First-principles data

At the PBEsol on HSE06 geometries level, Li on Ga's site next to O on N's site in wurtzite GaN (P63mc) (charge 0, spin 1/2, about Cs symmetry, nucleus: Ga with 4 N at 1.94 to 1.95 Å, 4.38 Å from the atom with the most spin, mean of 2 alike) shows a ⁶⁹Ga quadrupolar coupling constant CQ of 1.77 MHz and a spin-up minus spin-down electron count in the atom's Voronoi cell of 0.001 electrons.